formula, symmetry, system, functional, result
Co2VGa, Fm-3m, "(111) face, V-terminated, with Co beneath", r2SCAN, electron work function 3.4 eV
NiPdSi2, P21/m, "neutral vacant Pd site (Va(Pd)), under palladium-rich conditions", r2SCAN, defect formation energy 2.3 eV